DFT results

crystal, space group, system, method, result, measured
rhombohedral cesium bromide, "R3m, No. 160", -, G0W0+BSE, lowest direct exciton binding energy 0.839 eV; E_opt (first bright exciton) 6.097 eV; n at 589 nm including e–h interaction 1.663, CsBr (Pm-3m): refractive index 1.667 (at 5000 nm)
trigonal Mg5ZnO6, "P-3m1, No. 164", external pressure of 20 GPa, HSE06+BSE, lowest direct exciton binding energy 0.720 eV; n at 589 nm including e–h interaction 1.810, -
rhombohedral K2BaW2O8, "R-3m, No. 166", -, G0W0+BSE, lowest direct exciton binding energy 2.068 eV; E_opt (first bright exciton) 5.015 eV; n at 589 nm including e–h interaction 1.771, -
Li2O, P42/mnm, "+3% biaxial strain in the (001) plane, other dimensions held", HSE06+BSE, lowest direct exciton binding energy 0.691 eV; E_opt (first bright exciton) 4.055 eV; n at 589 nm including e–h interaction 1.894, unstrained Li2O (Fm-3m): refractive index 1.64 (at 590 nm)